{"compound": "bare Ru(0001)", "system": "reaction TiCl4 → TiCl4* (between the inhibitors) at a full inhibitor layer of butanethiol (bound by BuSH → C4H9S* + ½ H2; 5.7 per nm²), less one molecule per cell,, 1.57 nm² cell", "method": "r2SCAN+rVV10", "remark": "not checked against measurements; the inhibitors move aside, over an unknown barrier", "adsorbed-product state energy with respect to the isolated reactants [eV]": -2.11}
{"compound": "HCOOH(ads) → HCOO(ads) + H(ads) on Mo(110) at a PhEt precoverage of 1.7 nm⁻²", "system": "1.75 nm² cell, PhEt: ethylbenzene", "method": "RPBE//rev-vdW-DF2", "remark": "not checked against measurements; the search may have missed a lower arrangement of the layer", "ΔrE for separately adsorbed species [eV]": -1.17}
{"compound": "amorphous SiO2 with 4.1 Si-CH3 per nm²", "system": "etch step (*O)3Si(CH3) + HF(g) + H2O(g) → (*O)3SiF + CH4(g) + H2O(g) (HF replacing CH3, with H2O as the proton's relay), one Si at the site coordinated before the step to O at 1.62, 1.64 and 1.67 Å and C at 1.85 Å, 1.45 nm² simulation cell", "method": "ωB97M-V//r2SCAN+rVV10", "remark": "not checked against measurements; may include the release of crowding strain; one patch of a glass that a learned potential made; one site of one small amorphous model", "ΔE_rxn (separated reactants → separated products) [eV]": -1.64, "reaction energy with products still adsorbed, relative to the separated reactants [eV]": -2.01, "energy required to desorb both product molecules into the gas phase [eV]": 0.37}
{"compound": "dissociation of adsorbed RhCl2 into adsorbed RhCl and Cl on Si-precovered Rh(111) (15.9 Si atoms per nm²)", "system": "supercell area of 1.01 nm²", "method": "optB88-vdW//rev-vdW-DF2", "remark": "this method puts whole depositions too far uphill; a bond is so stretched that an adsorbate may be little more than its pieces", "ΔrE for separately adsorbed species [eV]": 0.02}
{"compound": "bare W(110) surface", "system": "reaction Hf(OiPr)4 → Hf(OiPr)3* + OiPr* (Hf(OiPr)4 = tetraisopropoxohafnium) at a full inhibitor layer of (dimethylamino)trimethylsilane (bound by SiMe3(NMe2) → SiC5H14N* + ½ H2; 2.0 per nm²), surface cell area 1.48 nm²", "method": "r2SCAN+rVV10", "remark": "not checked against measurements; a product has no bond to the surface, and might desorb; the inhibitors move aside, over an unknown barrier", "adsorbed-product state energy with respect to the isolated reactants [eV]": 1.12}
{"compound": "*CF2O → *CF2 + *O over Ir(211)", "method": "rev-vdW-DF2", "remark": "not checked against measurements", "ΔrE for separately adsorbed species [eV]": -0.56}
{"compound": "otherwise hydrogen-covered silicon (001)-(2×1) surface", "system": "reaction SiH2Cl* → SiH* + HCl(g) (elimination from an adsorbed fragment; the group's Cl leaves with one of its own H atoms) at the two atoms of one dimer (Si-SiH2Cl and Si-H), 2.36 nm² supercell", "method": "HSE06-D3(BJ)//r2SCAN+rVV10", "remark": "not checked against measurements", "reaction energy to the separated products [eV]": 2.78, "reaction energy, final state = products on the surface before desorption [eV]": 2.49, "E_des (product) [eV]": 0.28}